First-principles data

Within r2SCAN ΔSCF, the complex formed by substitutional zinc and substitutional selenium (Zn<sub>Si</sub>–Se<sub>Si</sub>) in silicon (Si) (charge 0, atom: Zn with 3 Si at 2.33 Å and 1 Se at 2.63 Å, part of the defect) (remark: such values missed their lab check, which had only other elements; one k-point can split like atoms by about 0.3 eV) is found to have a Zn 2p BE shift referenced to the zinc-on-silicon defect with charge -2 of 1.02 eV, an initial-state contribution to the Zn 2p core-level shift relative to substitutional Zn on the Si site in charge state -2 of 0.68 eV and a final-state contribution to the Zn 2p core-level shift relative to Zn on the Si site in charge state -2 of 0.34 eV.
A Zn atom (neighbours O at 1.83, 1.84 and 2.04 Å; nearest metal In at 2.90 Å; 2.4 Å from the defect) at an O vacancy (charge +2; the missing O was bonded to 1 Ga and 2 Zn; nearest metals Zn at 2.4 Å, Zn at 2.5 Å, Ga at 2.7 Å, In at 2.9 Å and Ga at 3.4 Å) in amorphous In-Ga-Zn oxide (In:Ga:Zn = 5:1:3) was studied in HSE06 ΔSCF on r2SCAN geometries (remark: not checked against measurements; a learned potential made the glass; without the cell's charged background, about 0.2 eV higher per unit of positive charge), where its Zn 2p core-level binding energy shift relative to the Zn average in the defect-free film equals 0.92 eV.
Within HSE06 ΔSCF on r2SCAN geometries, a Zn atom (neighbours O at 1.93, 1.94, 1.97 and 2.07 Å; nearest metal Zn at 2.87 Å; 2.25 Å from the defect) at interstitial H (charge +1; as a hydroxyl; nearest metals Zn at 2.2 Å, Zn at 2.5 Å, Zn at 2.5 Å, In at 2.7 Å and Zn at 3.1 Å) in amorphous InGaZnO_x (In/Ga/Zn molar ratio 1/1/2) (remark: not checked against measurements; a learned potential made the glass; without the cell's charged background, about 0.2 eV higher per unit of positive charge) is found to have a Zn 2p core-level binding energy shift relative to the Zn average in the defect-free film of -0.14 eV.
A Zn atom (with a share of the trapped electrons; neighbours O at 1.99 and 2.01 Å; nearest metal Ga at 2.41 Å; 2.21 Å from the defect) at an O vacancy holding one H (charge -1; as H on metal; the missing O was bonded to 2 Ga and 2 Zn; nearest metals Zn at 1.9 Å, Ga at 2.1 Å, Ga at 2.1 Å, Zn at 2.2 Å and Zn at 3.2 Å) in Ga-Zn-O in the amorphous phase (Ga:Zn at. ratio 1:1) was studied in r2SCAN ΔSCF (remark: not checked against measurements; a learned potential made the glass; metals trap two of the electrons, and in HSE06 such forms are almost never as stable as charge +1; without the cell's charged background, about 0.2 eV higher per unit of positive charge), where its Zn 2p core-level binding energy shift relative to the Zn average in the defect-free film equals 0.26 eV.